Computed values

Q: What does DFT (r2SCAN) give for the (100) face of orthorhombic ScIn$_{2}$N$_{3}$ (#36) (slab thickness = 16.0 Å)?
A: The ionization potential (IP) is 5.6 eV.

Q: What does DFT (PBE) give for triclinic HfNF (#2)?
A: The formation enthalpy is -2.4 eV/atom.